First-principles data

PBEsol predicts that orthorhombic RuCoNi$_2$Al$_4$ (Pmmm, #47) has a formation energy per atom of -0.6 eV/atom.
PBEsol gives cubic Na$_6$CdBr$_8$ (Fm-3m, #225) (remark: doubtful) an orientationally averaged effective hole mass (harmonic average) of 1.743 m₀.
LDA predicts that a 2D sheet of HfPtSe$_2$Te$_2$ (remark: doubtful) has a work function Φ of 5.0 eV.
PET-OMat-S (machine-learned potential) gives HfSn3O8 (Pmmm) (+3% biaxial strain in the (010) plane) a mean atomic volume of 13 Å³/atom.
r2SCAN predicts that tetragonal In$_3$PSb$_2$ (I4/mmm, #139) has a unit-cell parameter a of 4.185 Å, a unit cell dimension c of 17.75 Å, a ρ of 6.612 g/cc, a mean nearest-neighbour distance of 2.830 Å, a d$_{min}$(Sb–first shell) of 2.974 Å and a longest Sb–X distance (X = first-shell neighbor) of 3.198 Å.
PBE gives monoclinic Si$_5$GeP$_8$ (Pm, #6) a unit-cell parameter a of 9.608 Å, a b-axis length of 3.605 Å, a unit cell dimension c of 9.631 Å, a ρ of 2.642 g/cc, a mean nearest-neighbour distance of 2.254 Å and a β (conventional cell) of 119.7 °.
PET-OMat-S (machine-learned potential) predicts that monoclinic Cu$_4$SnSiO$_8$ (P2/m, #10) (biaxial ε$_∥$ = +1.5%, (001) plane) has a mean atomic volume of 11 Å³/atom.
PBEsol gives monoclinic Ag$_4$PdNiSn$_2$ (Pm, #6) a unit-cell parameter a of 4.857 Å, a b-axis length of 4.614 Å, a unit cell dimension c of 5.948 Å, a ρ of 10.39 g/cc, a mean nearest-neighbour distance of 2.783 Å and a β (conventional cell) of 90.29 °.
SCAN predicts that tetragonal Ga$_3$AlAs$_4$ (I-42m, #121) has a m$_e$* of 0.06 m₀.
PBE gives a sheet of W2Se3Te (+1.6% biaxial strain in its plane) a calculated band gap E$_g$ of 1.2 eV.
PBE gives rhombohedral ScGaAl$_2$O$_6$ (R32, #155) (R32 configuration, 25% heteroatomic pairs) (remark: doubtful: it includes the strain energy of another functional's geometry) an energy relative to the ordered R3 structure of 3.101 meV atom⁻¹.
MACE-MPA-0 (machine-learned potential) predicts that trigonal Ta$_3$Nb$_4$VC$_4$ (P3m1, #156) has a min. optical phonon freq. at Γ (imag. as negative) of 40.43 cm-1.
r2SCAN predicts that orthorhombic Pb$_2$NiGe$_2$O$_7$ (P2$_1$2$_1$2, #18) has a net magnetic moment μ of 0.2 μB per atom.
r2SCAN predicts that trigonal Al$_6$N$_5$P (P3m1, #156) has a ρ of 3.108 g/cc, a mean nearest-neighbour distance of 1.925 Å, a unit-cell parameter a of 3.208 Å, a unit cell dimension c of 15.76 Å and a mean distance between the Al site and its first-shell neighbors of 1.923 Å.
PBEsol gives HfZr4O10 (I4/m) (+1.5% biaxial strain in the (001) plane) a mean atomic volume of 11 Å³/atom.
PET-MAD-S 1.6 (machine-learned potential) predicts that ZrP2S6 (Fdd2) (-1.2% biaxial strain in the (100) plane) has a mean atomic volume of 28 Å³/atom.